Computed values

| crystal | space group | theory | result |
|---|---|---|---|
| Eu3InO | Pm-3m | a learned potential, on slabs that it relaxed and DFT didn't | weighted surface energy ⟨γ⟩ from the Wulff construction (slabs optimised with an ML potential, not with DFT) 0.75 J/m^2; area fraction of the dominant facet family in the Wulff shape (MLIP-relaxed slabs, no DFT relaxation) 38 %; equilibrium morphology flatness from MLFF-optimised slabs without DFT re-optimisation 1; elongation of the Wulff polyhedron based on surface slabs relaxed by a machine-learned force field instead of DFT 1; sphericity Ψ of the Wulff construction from slabs optimized with a machine-learned interatomic potential and not with DFT 0.96 |
| monoclinic vanadium ditelluride | C2/m | r²SCAN+rVV10 | layer exfoliation energy 24.03 meV Å⁻² |